First-principles data

Task: estimate the DFT (r2SCAN) result for cubic AlGeMo6 (Pm-3).
Answer: bulk resistivity at room temperature 19.0 uOhm cm

Task: estimate the r²SCAN+SOC result for p-type conduction in monoclinic BeCdTe2 (Cm).
Answer: S (300 K, doping 1e+18 cm⁻³) 380 uV/K, S (300 K, doping 1e+19 cm⁻³) 198 uV/K, S (300 K, doping 1e+20 cm⁻³) 77 uV/K and S (300 K, doping 1e+21 cm⁻³) 35 uV/K